Computed values

HSE06 on r2SCAN geometries predicts that a Ga atom (bonded to 4 O; 3.12 Å from the defect) at an O vacancy (charge 0; the missing O was bonded to 1 In, 1 Ga and 1 Zn; nearest metals In at 1.4 Å, Zn at 1.9 Å, Zn at 2.7 Å, Ga at 3.1 Å and In at 3.4 Å) in amorphous mixed oxide of indium, gallium and zinc in the atomic proportions 4:2:3 (remark: such values missed their lab check; a learned potential made the glass; the sign means little, as η is near 1) has a quadrupole interaction constant C_Q of the ⁷¹Ga nucleus of -19.7 MHz.

RPBE gives F* on clean Rh(111) (coverage of 1.01 × 10¹⁴ cm⁻²) a shortest bond length between an F atom of the adsorbate and an Rh atom of the surface of 2.28 Å.

HISS gives an O vacancy with added H near the interface of amorphous SiO2 on amorphous InGaZnO4 (5.6 Å into the amorphous SiO2 from interface 1) (remark: one site in one model; shallow levels aren't counted; the passivant doesn't stay bonded at the defect; its depth differs with its charge) an energetically favored charge state with the Fermi level at the top of the valence band of amorphous InGaZnO₄ of 3 e and a stable charge state at the CBM of amorphous InGaZnO₄ of 1 e.

DFT (r2SCAN) gives interstitial-type H defect near the boundary of non-crystalline HfO₂ on non-crystalline In₂O₃ (on the a-HfO₂ side, 5.4 Å from interface 2, bonds: 1 O at charge +1, 2 Hf at charge -1) (remark: one site in one model; the same calculation in HSE06 missed its lab check) an effective correlation energy U_eff at charge state 0 of -3.83 eV.

CCSD(T)//ωB97X-D3(BJ) predicts that the gas-phase dissociative ionization e⁻ + IrS2 → IrS + S⁺ + 2 e⁻ (remark: not checked against measurements; some of this molecule's thresholds have a large triples correction) has a 0 K thermochemical limit for the reaction of 14.33 eV.

RPBE//rev-vdW-DF2 predicts that the reaction Ru(hfac)2(CO)2* + O* → Ru(hfac)(CO)2* + CF3C(O)2CHC(CF3)O* on Ru(0001) (hfac: hexafluoroacetylacetonate) (remark: only an estimate, as no saddle converged) has a transition-state energy relative to the separately adsorbed reactants of 0.94 eV.

ωB97M-V/SMD//B3LYP-D4 predicts that H₃PO₄-facilitated water attack on cluster-modeled SiCN (Si(CH₃)₃-NHSiH₃) with Si-N bond rupture in an aqueous medium (microsolvated by 3 additional H2O, c(etchant) = 1 mol/L, direct path without an adduct) (remark: this method missed its lab check; ωB97M-V's Si-N barriers are far below those from measured etch rates) has a gas-phase electronic contribution to the activation free energy at 25 °C of 29.0 kJ/mol, an implicit-solvent correction to the activation free energy at 25 °C of -40.0 kJ/mol, a zero-point vibrational energy (ZPVE) contribution to the Gibbs energy of activation at 25 °C of 5.0 kJ/mol, a thermal correction to ΔH‡ at 25 °C (ZPE not included) of 0.9 kJ/mol and an entropic component of the activation free energy (−TΔS, 25 °C) of 53.1 kJ/mol.

harmonic transition-state theory on rev-vdW-DF2 gives the reaction N2H4* → 2 NH2* on Mo(110) precovered with 8.0 O per nm² (1.12 nm² cell) (remark: this method missed its lab check on clean surfaces' barriers; any barrier to entering the layer is left out) a log₁₀ of the reaction probability per gas-surface collision at 300 °C, without blocking by the layer of 0.0.

r2SCAN ΔSCF on HSE06 geometries predicts that a Hf atom (bonded to 6 O at 2.01 to 2.81 Å; 2.0 Å from the defect's centre; 4.8 Å into the amorphous HfO2 from the interface) at an O vacancy (charge 0; 5.5 Å into the amorphous HfO2 from the interface) in a stack of a-HfO₂-coated a-SiO₂ (remark: atoms' shifts narrowly missed their lab check; one small model of the interface; the frozen core made Hf's shifts 21% too large in test molecules) has a Hf 4f binding energy shift with respect to the same atom without the defect of -0.77 eV.

CCSD(T)//PBE0-D3(BJ) gives the gas-phase reaction Hf(NMe2)3(NEtMe) → Hf(NHMe)(NMe2)3 + C2H4 (remark: not checked against measurements) a molar enthalpy of reaction, Δ_rH_m, at 298 K of 84.2 kJ/mol.

r2SCAN+rVV10 predicts that pyridine adsorbed on hydroxylated β-Ga2O3(010), with 5.8 terminal OH and 5.8 bridging OH per nm² (0.73 intact molecules per nm²) (remark: not checked against measurements) has an energy of adsorption, negative when adsorption is favorable of -1.39 eV.

LAK + Landauer transport gives the Σ3 (22-1)/(001)[1-10] asymmetric tilt grain boundary in fcc Ir (remark: the same calculation in r2SCAN missed its lab check) a resistance–area product (RA) of 0.505 fΩ m², a R̄ (incident from (221̄) grain) of 48.9 %, a R̄ (incident from (001) grain) of 50.6 % and an area-normalized Landauer conductance of 0.9853 ×10¹⁵ S/m².

transition-state theory on rev-vdW-DF2//r2SCAN+rVV10 gives (benzene)(1,3-cyclohexadiene)ruthenium adsorbed on Si(100)-2×1:H, with a single H on every dimer atom (1.18 nm² surface unit cell) (remark: not checked against measurements) an Arrhenius activation energy Ea,des for desorption of the intact molecule, T = 250 °C of 0.45 eV, a log10(k_des/s⁻¹) for molecular desorption at 150 °C of 11.9 and a log10(k_des/s⁻¹) for molecular desorption at 250 °C of 13.0.

r2SCAN+rVV10 predicts that a short-circuited Al(111)/wurtzite Al₀.₆₇Sc₀.₃₃N(0001)/Al(111) capacitor (8 cation planes thick, ordered alloy with zigzag chains of the rarer cation, fcc Al strained to fit the film, abrupt single-domain model, with 1/3 N removed for each outermost cation at its top interface, polarized away from the top interface) (remark: not checked against measurements) has a P⊥ (E = 0, mid-film structure, vs. layered hexagonal) of 107.6 μC/cm2, a displacement field D in the middle of the film of 108.6 μC/cm2, a strain normal to the interface at the film's mid-thickness, taking bulk with the same in-plane lattice as zero of 0.2 % and an average out-of-plane polar displacement of cations relative to anions in the bulk of 0.50 Å.

transition-state theory on r2SCAN+rVV10 gives an individual Co atom on the (110) surface of Ta (remark: this method missed its lab check on barriers; functionals disagree on its spin) a surface-diffusion hop rate per path, lowest-barrier direction, 25 °C of 25000 s⁻¹, a surface-diffusion hop rate per path, lowest-barrier direction, 100 °C of 1e+06 s⁻¹, a surface-diffusion hop rate per path, lowest-barrier direction, 250 °C of 6.8e+07 s⁻¹ and a surface-diffusion hop rate per path, lowest-barrier direction, 400 °C of 7e+08 s⁻¹.

DFT (r2SCAN) predicts that N vacancy close to the Si(001)/Si₃N₄ interface (distance to interface 1 = 2.1 Å, in a-Si₃N₄, Si coordination number 3) (remark: one site in one model; one charge is only metastable; the same calculation in HSE06 missed its lab check) has a thermodynamic charge-state transition energy (0/-1) from the top of the silicon valence band of 0.99 eV.